Formula	System	Method	Remark	Core-level Zr 3d5/2 binding-energy shift (relative to Zr bonded to 4 N in gaseous Zr(NEtMe)4) [eV]
hydroxyl-covered monoclinic ZrO2(001) with a bridging OH density of 7.5 × 10¹⁴ cm⁻²	Zr atom (in C9H24N3Zr; bonded to 3 N, and to 3 O of the surface) of the adsorbed product of the step O-H* + Zr(NEtMe)4 → O-Zr(NEtMe)3* + HNEtMe, at a coverage of 0.93/nm²	HSE06 ΔSCF on r2SCAN+rVV10 geometries	not checked against measurements; the product may have lower forms; less sure for a transition metal in a compound	0.54